First-principles data

| Formula | Method | Remark | Shortest distance to an Rh atom at the transition state of the lowest-barrier hop [angstrom] | Adatom height at the transition state of the easiest hop, relative to the clean surface's outermost atom [angstrom] | Bader charge at the saddle point of the lowest-barrier hop [e] | Adatom local spin magnetic moment, magnitude, by Hirshfeld analysis at the saddle of the minimum-barrier hop [μB] |
|---|---|---|---|---|---|---|
| single Ag atom adsorbed on Rh(100) | r2SCAN+rVV10 | the program warned about an electronic state | 2.62 | 2.20 | 0.13 | 0.00 |